Simulation summary

ZrIn6 (Fm-3m), neutral In vacancy, 28-atom cell
functional: r2SCAN+rVV10
density of states within about 0.4 eV of the Fermi energy: 0.469 states/eV per atom

Al2Y6C (111) (Fm-3m, no. 225), thickness t = 22.1 Å
functional: N12
E_vac − EF: 3.3 eV

body-centered cubic V
functional: r2SCAN
density of states within about 0.2 eV of the Fermi energy: 1.695 states/eV per atom
average Fermi velocity: 4.110 10⁵ m/s

InS, free-standing 2D crystal
functional: TM
E_vac − E_CBM: 4.5 eV

AuCaBa2 (R3m, no. 160), neutral Ba-site vacancy (12-fold site), 28-site supercell
functional: PBEsol
density of states within about 0.4 eV of the Fermi energy: 1.090 states/eV per atom

NaGeP (P63mc), (11-20) surface, 7.2 Å film
functional: HISS
E_vac − E_CBM: 2.9 eV

LaH2I (R-3m, no. 166), free-standing 2D crystal, 1 monolayer
functional: MGGAC
E_vac − E_CBM: 3.9 eV

Sn2Cu2AgNi3 (P-4m2, no. 115), Au-for-Ag substitution, substitution level 1/4
functional: HSE06
remark: doubtful: it relaxed to a cell whose proportions differ from the given one's by over 8%
density of states within about 0.4 eV of the Fermi energy: 0.348 states/eV per atom

CoBaO3 (010) (Cmcm, no. 63), thickness t = 9.6 Å
functional: HISS
E_vac − E_CBM: 2.5 eV

ε-Ti2N, In-for-Ti substitution, substitution level 1/16
functional: r2SCAN+SOC
substitution energy E_sub: 3.8 eV

LuOF (R-3m)
functional: r2SCAN+rVV10
hole effective mass mh* harmonically averaged over directions: 1.622 m0

AgBSe2, Ge substituting for B in a sheet, 1 in 8
functional: PBEsol
remark: doubtful
net spin magnetization integrated over the cell: 0.500 Bohr magnetons
largest local magnetic moment (spin contribution): 0.064 Bohr magnetons

AgPd2Sc2 (100) (P4/mbm, no. 127), thickness t = 11.0 Å
functional: PBEsol
E_surf: 1.6 J/m2

In2HgS4 (I4_1/amd, no. 141), neutral S self-interstitial, 28-atom supercell, elemental reference states
functional: HSE06
remark: doubtful: it includes the strain energy of another functional's geometry
formation enthalpy: 1.7 eV

AgInBaSSe2 (Cmcm, no. 63)
functional: RS-DDH
computed electronic band gap: 1.0 eV

Ti2Hf4CN5 (P3m1, no. 156)
functional: HSE06
density of states within about 0.4 eV of the Fermi energy: 0.240 states/eV per atom

A15 Nb3Si, Au-for-Si substitution, substitution level 1/8
functional: r2SCAN
substitution energy E_sub: 1.1 eV

D019 WIr3 (P63/mmc), (10-10) surface, 14.3 Å film
functional: HSE06
remark: doubtful
density of states within about 0.2 eV of the Fermi energy: 0.517 states/eV per atom

Zr4CoAg (P4/mmm), (110) surface, 6.8 Å film
functional: PET-OMat-S (machine-learned potential)
E_surf: 1.5 J/m2

CoPtNi2Si5 (P3m1), Zn substituting for Si (site 5 of 5), 1 in 20
functional: r2SCAN
lattice parameter a: 3.750 Å
unit-cell parameter c: 9.863 Å
⟨dNN⟩ (dopant site, 4-fold coordination): 2.405 Å
atomic volume change ΔΩ/Ω0: 0.365 %

Zn4CdS3Se2 (100) (I-4m2, no. 119), thickness t = 3.9 Å
functional: HSE06
E_vac − E_CBM: 3.0 eV

AlGa2As3 (010) (Cc, no. 9), thickness t = 3.5 Å
functional: PBEsol
E_vac − E_CBM: 3.5 eV

ZrScPSe (R3m, no. 160), neutral P-on-Se antisite defect, 52-atom supercell, elemental reference states
functional: PET-OMat-S (machine-learned potential)
formation enthalpy: 0.4 eV

gamma-Mg2GeO4, Ag-for-Mg substitution, substitution level 1/16
functional: r2SCAN+rVV10
substitution energy E_sub: 7.2 eV